| crystal | symmetry | system | functional | remark | result |
|---|---|---|---|---|---|
| Nb2OsB2 | P4/mnc | r2SCAN structure | HSE06 | - | a-axis ρ₀λ figure of merit in the constant-mean-free-path approximation 20.5 ×10⁻¹⁶ Ω m²; ρλ along the c axis at constant λ 18.5 ×10⁻¹⁶ Ω m²; ρλ (constant λ, from direction-averaged σ) 19.8 ×10⁻¹⁶ Ω m² |
| LaRhZn | Pnma, #62 | geometry optimized at the r²SCAN level, axis convention b < a < c | r2SCAN + spin-orbit coupling | - | a-axis ρ₀λ figure of merit in the constant-mean-free-path approximation 28.9 ×10⁻¹⁶ Ω m²; b-axis ρ₀λ figure of merit in the constant-mean-free-path approximation 16.5 ×10⁻¹⁶ Ω m²; ρλ along the c axis at constant λ 38.1 ×10⁻¹⁶ Ω m²; ρλ (constant λ, from direction-averaged σ) 24.7 ×10⁻¹⁶ Ω m² |
| Ca5Ir | Pnma, #62 | at the r2SCAN equilibrium geometry, lattice constants ordered c < a < b | r2SCAN + spin-orbit coupling | - | a-axis ρ₀λ figure of merit in the constant-mean-free-path approximation 31.8 ×10⁻¹⁶ Ω m²; b-axis ρ₀λ figure of merit in the constant-mean-free-path approximation 33.3 ×10⁻¹⁶ Ω m²; ρλ along the c axis at constant λ 30.9 ×10⁻¹⁶ Ω m²; ρλ (constant λ, from direction-averaged σ) 32.0 ×10⁻¹⁶ Ω m² |
| Cd3Y | Cmcm, #63 | at the r2SCAN equilibrium geometry, lattice constants ordered c < a < b | HSE06 | - | a-axis ρ₀λ figure of merit in the constant-mean-free-path approximation 20.2 ×10⁻¹⁶ Ω m²; b-axis ρ₀λ figure of merit in the constant-mean-free-path approximation 17.9 ×10⁻¹⁶ Ω m²; ρλ along the c axis at constant λ 11.8 ×10⁻¹⁶ Ω m²; ρλ (constant λ, from direction-averaged σ) 15.8 ×10⁻¹⁶ Ω m² |
| shandite Rh3S2Tl2 | - | r2SCAN-relaxed structure | PBEsol | - | a-axis ρ₀λ figure of merit in the constant-mean-free-path approximation 20.6 ×10⁻¹⁶ Ω m²; ρλ along the c axis at constant λ 16.5 ×10⁻¹⁶ Ω m²; ρλ (constant λ, from direction-averaged σ) 19.0 ×10⁻¹⁶ Ω m² |
| Ge6Lu4Ru7 | Im-3m, #229 | r2SCAN-relaxed structure | r2SCAN | - | resistivity–mean free path product, constant-λ approximation 24.9 ×10⁻¹⁶ Ω m² |
| LiAg | I41/amd | r2SCAN structure | r2SCAN + spin-orbit coupling | the lattice has imaginary phonons at 295 K in one or more functionals | a-axis ρ₀λ figure of merit in the constant-mean-free-path approximation 10.8 ×10⁻¹⁶ Ω m²; ρλ along the c axis at constant λ 11.1 ×10⁻¹⁶ Ω m²; ρλ (constant λ, from direction-averaged σ) 10.9 ×10⁻¹⁶ Ω m² |
| IrMg3 | P6_3cm, #185 | r2SCAN-relaxed structure | HSE06 | - | a-axis ρ₀λ figure of merit in the constant-mean-free-path approximation 16.8 ×10⁻¹⁶ Ω m²; ρλ along the c axis at constant λ 15.6 ×10⁻¹⁶ Ω m²; ρλ (constant λ, from direction-averaged σ) 16.4 ×10⁻¹⁶ Ω m² |
| D8m pentamolybdenum trisilicide | - | - | r2SCAN + spin-orbit coupling | not checked against measurements | a-axis ρ₀λ figure of merit in the constant-mean-free-path approximation 15.4 ×10⁻¹⁶ Ω m²; ρλ along the c axis at constant λ 18.0 ×10⁻¹⁶ Ω m²; ρλ averaged over directions at constant λ 16.2 ×10⁻¹⁶ Ω m² |
| Ag3Pt | Pm-3m, #221 | - | LAK | not checked against measurements | resistivity–mean free path product, constant-λ approximation 10.7 ×10⁻¹⁶ Ω m² |
| A15 AuZr3 | - | r2SCAN-relaxed structure | LAK | - | resistivity–mean free path product, constant-λ approximation 14.7 ×10⁻¹⁶ Ω m² |
| H2Li2Pt | Immm, #71 | r²SCAN geometry, a < b < c setting | LAK | - | a-axis ρ₀λ figure of merit in the constant-mean-free-path approximation 15.8 ×10⁻¹⁶ Ω m²; b-axis ρ₀λ figure of merit in the constant-mean-free-path approximation 24.8 ×10⁻¹⁶ Ω m²; ρλ along the c axis at constant λ 620 ×10⁻¹⁶ Ω m²; ρλ (constant λ, from direction-averaged σ) 28.5 ×10⁻¹⁶ Ω m² |